Calculated properties

formula; symmetry; theory; remark; result
TiNbCu6; Pmm2; AM05; -; formation energy per atom 0.0 eV per atom
rock-salt SiC; Fm-3m; PET-MAD-S 1.6 (machine-learned potential); -; relative total energy (R3m phase taken as zero) 796.5 meV/atom
NaCl-type cadmium selenide; -; WC+SOC; doubtful; density of states N(E) averaged over approximately EF ± 0.2 eV 0.206 states/eV per atom
Co4AgCu3; I4/mmm, tetragonal; SevenNet-l3i5 (machine-learned potential); -; volume per atom 12 A^3/atom